{"formula": "KIr2B2", "sg": "I4/mmm", "case": "(001) surface, another cut", "xc": "r2SCAN meta-GGA", "surface formation energy [J m⁻²]": 0.70}
{"formula": "BaIr2Ga2(001) slab", "sg": "No. 139", "xc": "GGA-PBE", "surface formation energy [J m⁻²]": 0.76}
{"formula": "Hf2Se", "sg": "C2/m", "case": "(001) surface", "xc": "r2SCAN+rVV10", "surface formation energy [J m⁻²]": 0.85}
{"formula": "Ba2Rh5B4", "sg": "Fmmm", "case": "(010) surface, another cut", "xc": "r2SCAN meta-GGA", "surface formation energy [J m⁻²]": 1.31}